First-principles data

When the (101) surface of AgInTe2 (silver indium telluride) (No. 122) (top layer Te, then In, Te and In, from the bulk band edges) is calculated with HSE, the ionization energy is 5.5 eV.
When the (110) surface of half-Heusler DyPtSb (top layer DyPtSb, then DyPtSb, from the bulk band edges) is calculated with HSE (remark: 4f levels left out), the ionization energy is 3.8 eV.
We ran HSE on the (001) surface of BaZrO3 (barium zirconium oxide) (No. 74) (top layer a half-occupied layer of O, then BaZrO, from the bulk band edges) and found that its ionization energy is 7.0 eV.
When the (10-1) surface of AgPO3 (No. 14) (top layer O, then Ag, PO2, O and P, from the bulk band edges) is calculated with r²SCAN, the ionization energy is 6.7 eV.